Simulation summary

| compound | symmetry | theory | volume [Å³/atom] |
|---|---|---|---|
| Co₂Ni | P3̄m1, No. 164 | DFT (r2SCAN) | 10.9 |
| V₂AuGe | I4̄m2, No. 119 | DFT (r2SCAN) | 15.4 |
| PtGa₂SiS₆ | P1̄, No. 2 | r2SCAN+rVV10 | 21.2 |
| CoTi₂Te₅ | P3̄m1, No. 164 | r2SCAN+rVV10 | 25.6 |
| WRuIr2Pt | P21/m | DFT (r2SCAN) | 14.5 |
| BiScS₂ | C2/c, No. 15 | r2SCAN+rVV10 | 24.4 |
| Ca₂Y₂MnFeZr₂O₁₂ | Cc, No. 9 | DFT (r2SCAN) | 12.1 |
| FeCoAl₃ | R3m, No. 160 | DFT (r2SCAN) | 12.6 |